Simulation summary

formula; symmetry; system; functional; remark; result
PuCoAl; P6̄2m; -; r²SCAN; doubtful; "density of states N(E) averaged over approximately EF ± 0.4 eV 1.280 states/eV per atom; spin polarization ratio near the Fermi energy 46.00 %; maximum local spin moment 4.682 Bohr magnetons"
Hf₄GePN₂; P6̄m2; (112̄0) surface plane, 6.6 Å film; r²SCAN; -; vacuum work function 3.76 eV
TaNbMoP3; Cm; (010) surface, 4.9 Å film; r²SCAN; -; "⟨dNN⟩ 2.434 Å; z_max − z_min of the slab's atomic positions 3.829 Å; minimum atomic pair distance r_min 2.250 Å"
Sc₃Hf₃MnBi₂; P6̄2m; neutral vacant Bi site, 27-atom cell; PBEsol; -; "mean radial displacement of the defect's first coordination shell (positive outward) -0.024 Å; maximum atomic displacement in the host lattice 0.075 Å"
Hf₂Nb₇C₆; P1; -; PBEsol; -; average distance between Nb and its 3 nearest neighbours 2.186 Å
Ag₂HgSI₂; Cmc2₁; (100) surface plane, 6.8 Å film; LDA; -; IP 6.10 eV
Ru₆Ge₂Si; P6̄2m; -; PET-OMat-S (machine-learned potential); -; mean atomic volume 13.8 Å3/atom
K5AuI4; I4/mmm; -; HSE06; -; "lattice parameter a 5.020 Å; cell parameter along the c axis 35.46 Å; crystal density 3.346 g/cc; ⟨dNN⟩ 3.515 Å; minimum atomic pair distance r_min 3.470 Å"